Calculated properties

Al3PAs2 [Imm2]; PBE+D3; calculated minimum vertical band gap 1.633 eV
Ti2LaKO6 [I-42m]; PBEsol; volume 11.7 Å3/atom